DFT results

formula	space group	theory	ΔEf [eV per atom]
Sr4GaBi	C2/c	r2SCAN	-0.6
Ba₂AgZn₃Sn₄	P4̄m2	r2SCAN	-0.5
Ba₄TiIrO₈	Cmmm	r2SCAN	-2.7
Bi₂MnSe₄	C2/m	r2SCAN+rVV10	-0.5
KMnNpCl₆	P3̄1c	r2SCAN+U+rVV10	-2.1
MoNi₅Cu₂	I4/mmm	r2SCAN	0.0
CaAg₁₁Zn	C2/m	r2SCAN	-0.1
TaCo₂B₄	Immm	r2SCAN	-0.5
Ti₆InSb₂	P6̄2m	r2SCAN	-0.3
LiCe2CuO2Te2	P-4m2	r2SCAN	-2.2
CuSb₂Xe₂F₁₆	P2₁/c	r2SCAN+U+rVV10	-1.9
Y₅Pd₂Ga₄	Pbam	r2SCAN	-0.8
BaCuP₂	Cmcm	r2SCAN	-0.7
Ce₂Co₂Ge₂C	C2/m	r2SCAN	-0.6
Sr₃Ca₄Ag₄	Immm	r2SCAN	-0.2
YPdZnGe₂	I4̄m2	r2SCAN	-0.7
K2CrI4	I4/mmm	r2SCAN+U+rVV10	-1.2
Pt₂VGe	Pmma	r2SCAN	-0.5
Ag₉In₂Sn	P4/mmm	r2SCAN	0.0
Y₆Zn₅Sn	Cmmm	r2SCAN	-0.5
Ca₃Pd₂Au₂	C2/m	r2SCAN	-0.7
Sc₃CuAg₂	P4/mmm	r2SCAN	-0.3
Sr₂Ir₃PdGa₄	P4̄m2	r2SCAN	-0.7
TlPuTiCl₆	C2/c	r2SCAN+U+rVV10	-1.9